First-principles data

Au2HgGa2 (space group P63/mmc) | Meep, on r2SCAN | contrast of the mask's dense lines 94.8 % | mask's difference in best focus between two pitches 15.0 nm
Zr3Si2 (space group P4/mbm) | r2SCAN meta-GGA | volume 19 Å³/atom
Bi2Pt2Cs (space group I4/mmm) | r2SCAN+rVV10 | spin polarisation of the current, negative for the minority spin 0.00 % | root-mean-square Fermi velocity 6.78 10⁵ m/s | lowest plasma frequency of any direction 1.15 eV | resistivity times mean free path 18.0 10⁻¹⁶ Ω m² | resistivity times mean free path, along the best axis 12.3 10⁻¹⁶ Ω m² | resistivity times mean free path, along the worst axis 211.0 10⁻¹⁶ Ω m²
Cd7Cs3 (space group Cmmm) | r2SCAN meta-GGA | shear modulus 7 GPa | Young's modulus 18 GPa
Ir2Mg3Y4 (100) (space group P2/m) | r2SCAN meta-GGA | work function 2.9 eV
SnTi2O6 (space group P-31m) | G0W0 from r2SCAN, with spin-orbit coupling where it matters, averaged at 300 K, over all directions | mean electron mass by G0W0 0.821 mₑ
Bi2Te2Se (space group R-3m) | HSE06+D3 | calculated least direct gap 0.39 eV | density 8.18 g/cm³ | energy above competing phases -12 meV/atom [experiment: band gap 0.3 eV (n-type), density 8.08 g/cm³ (kawazulite, calculated from X-ray cell)]
BaCs4I5 (10-17) (space group R-3m) | r2SCAN meta-GGA | work function 1.8 eV
HfTi2N2 (space group Immm) | r2SCAN meta-GGA | shear modulus 141 GPa | Young's modulus 347 GPa
MgLi2GeTe4 (space group I-4) | HSE06 hybrid DFT | volume 31 Å³/atom
Hf15SiO32 (space group P1) | r2SCAN meta-GGA | bulk modulus 196 GPa
Sb3Te2S2 (space group C2/m) | r2SCAN+rVV10, from the Fermi surface | mean plasma frequency 3.77 eV